Computed values

| Crystal | Symmetry | Case | Theory | Result |
|---|---|---|---|---|
| WTiO4 | #65 | -4.5% biaxial strain in the (100) plane | PBE | calculated E_g 0.00 eV |
| GeSc2Te4 | R3m | - | LDA | E_f -0.91 eV/atom |
| FePtNiGa | #216 | - | r2SCAN | total magnetic moment per atom 0.88 μB per atom |
| antiperovskite Co3GaN | - | - | RPBE | cell volume per atom 11.0 Å3/atom |